First-principles data

| Formula | Case | Theory | Remark | Result |
|---|---|---|---|---|
| Al(N(CH3)2)Cl adsorbed on Al/Rh-terminated RhAl(110) | - | r²SCAN+rVV10//rev-vdW-DF2 | the same calculation in rev-vdW-DF2 missed its lab check | E_f [Al(s)/CH4(g)/NH3(g)/HCl(g)/H2(g) references] -1.72 eV |
| MoO((CH3)3CN)* on Mo(110) | - | optB88-vdW//rev-vdW-DF2 | the same calculation in rev-vdW-DF2 missed its lab check; a ligand is bound by another atom than usual | E_f [Mo(s)/CH4(g)/NH3(g)/H2O(g)/H2(g) references] -0.03 eV |
| Ta(NH)F3 adsorbed on the N termination of epsilon-TaN(10-11) | - | optB88-vdW//rev-vdW-DF2 | the same calculation in rev-vdW-DF2 missed its lab check | ΔEf [Ta(s), HF(g), NH3(g), H2(g) reference] -7.76 eV |
| CH3NC(CH3)NC/Ru(0001) adsorption system | - | RPBE//rev-vdW-DF2 | the same calculation in rev-vdW-DF2 missed its lab check | formation energy E_f with respect to gaseous CH4, NH3 and H2 5.64 eV |
| SiOC(CH3)(CHC(CH3)(O))* on Si-terminated CoSi2(111) | - | r²SCAN+rVV10//rev-vdW-DF2 | the same calculation in rev-vdW-DF2 missed its lab check | formation energy relative to CH4(g), H2O(g), SiH4(g) and H2(g) 4.15 eV |
| OH/Ir(211) adsorption system | - | rev-vdW-DF2 | this method missed its lab check | formation energy relative to H2O(g) and H2(g) -0.68 eV |
| H_i near the pseudomorphic Si0.5Ge0.5/Si(001) interface | 6.8 Å into the Si from interface 1, bonded to 2 Si at charge +1, bonded to 1 Si at charge -1, Fermi level at the VBM of Si0.5Ge0.5, against H2 molecules | HISS | one site in one model; not checked against measurements | formation energy (q = +1) 1.23 eV; formation energy (q = 0) 1.87 eV; formation energy (q = -1) 2.24 eV |
| interstitial F in non-crystalline Ga2O3 | site occupied as fluoride at defect charge -1, Ga cations 1.97, 2.26 and 2.32 Å from F, electron chemical potential at the CBM, ½F2 reference state | DD-PBE0 | a learned potential made the glass; not checked against measurements; one site in one model | defect formation energy, q = -1 -3.95 eV |